DFT results

Formula & Symmetry & System & experiment & Method & Remark & Result \\
\hline
GeBi4Te7 & P-3m1 & neutral Ge-on-Bi antisite (site 2 of 2), 36-atom cell, from the pure elements & - & r2SCAN+rVV10 & doubtful: it includes the strain energy of another functional's geometry & ΔEf 1.00 eV \\
δ-tungsten mononitride & - & (11-20) surface, slab thickness = 5.7 Å & WN (phase not stated): work function = 5 eV (capacitor top electrode material) & PBE & - & E_vac − EF 4.50 eV \\
tetragonal platinous sulfide & - & Fe replacing Pt (Fe_Pt), 1 in every 16 substituted & PtS (tetragonal, B17, P42/mmc): band gap = 0.64 eV (polycrystal, thermal gap, p-type) & PBE0 & - & calculated max. energy gap near EF 2.257 eV; calculated energy separation between the highest filled and lowest empty states 2.257 eV; total magnetization of the cell 2 μB; maximum site-projected spin moment 2.057 μB \\
tetragonal Ca3BN3 & P4/mmm, tetragonal & Si replacing N (Si_N) (next to 1 B), 1 in every 12 substituted & - & PBE0 & doubtful: the k-mesh, or the interpolation on it, may be too coarse & total magnetization of the cell 0.000 μB; maximum site-projected spin moment 0.000 μB \\
Ga4As3P & Cm & neutral P-on-As antisite (site 3 of 3), 32-atom cell & - & PBEsol & - & average nearest-neighbor outward relaxation at the defect site -0.059 Å; largest displacement of a host atom 0.077 Å \\
orthorhombic titanium tungsten silicide TiWSi4 & F222, orthorhombic & - & - & PET-OMat-S (machine-learned potential) & without LO-TO splitting & maximum zone-center phonon frequency (no LO-TO splitting) 444 cm-1 \\
YAlO3 & R-3c & (11-20) surface, 5.3 Å film & - & PBE0@PBE & - & calculated energy gap 6.28 eV \\
rhombohedral MoSTe & R3m, rhombohedral & - & - & LDA & - & calculated energy gap 0.30 eV \\
D019 trititanium aluminide & - & Ta replacing Ti (Ta_Ti), doped at 1 in 18, biaxially strained by -2.25% in the (0001) plane & - & LDA & - & calculated energy separation between the highest filled and lowest empty states 0.000 eV \\
monoclinic tin platinum sulfide SnPtS4 & C2/m, monoclinic & ultrathin sheet, 1-layer & - & HSE06 & - & E_vac − E_CBM 4.61 eV \\
orthorhombic S (elemental sulfur) & Cmmm, orthorhombic & (001) surface, slab thickness = 15.5 Å & S (Fddd): work function = 5.4 eV & r2SCAN & - & E_vac − EF 6.07 eV \\
Bi2Br3I3 & - & sheet & - & LAK & doubtful & IP 7.03 eV \\
monoclinic TiMoGe2Si2 & C2, monoclinic & (100) surface, slab thickness = 8.4 Å & - & vdW-DF-cx & - & density of states within about 0.2 eV of the Fermi energy 0.541 states/eV per atom \\
hcp gold & P6_3/mmc, hexagonal & (0001) surface, slab thickness = 12.2 Å & - & r2SCAN & - & density of states within about 0.2 eV of the Fermi energy 0.293 states/eV per atom \\
tetragonal calcium chromium fluoride CaCrF4 & I4/mcm, tetragonal & neutral vacancy on the F sublattice (V_F), 24 atoms/cell & - & PBEsol & - & total magnetization of the cell 17 μB; maximum site-projected spin moment 3.727 μB \\
BN & Fmm2 & sheet, 3 layers & BN (hexagonal, P63/mmc): band gap = 5.9 eV (monolayer, 298 K, approximate value) & HSE06@PBE & - & calculated energy gap 5.08 eV \\